{"formula": "RbNb16Si4Te16", "sg": "P4/m", "xc": "r2SCAN+rVV10", "computed VBM–CBM gap [eV]": 0.0}